Calculated properties

1. Ag6GeO8S (I41/amd, tetragonal): r2SCAN meta-GGA enthalpy of formation -0.86 eV/atom
2. Au2Cu3In (P-62m, hexagonal): HSE06 hybrid DFT (remark: doubtful: it includes the strain energy of another functional's geometry) enthalpy of formation -0.06 eV/atom